[r2SCAN+rVV10] HfCl4 on the bare (110) surface of rutile SnO2, molecular adsorption, coverage 0.78 nm⁻² (remark: partly dissociated, with a bond stretched by over 18%; at best metastable, as a reacted form is lower in r2SCAN+rVV10): shortest Cl(adsorbate)-Sn(surface) bond length = 2.47 Å, shortest Hf(adsorbate)-O(surface) bond length = 2.08 Å, largest change in Hf-Cl bond length on adsorption = 0.431 Å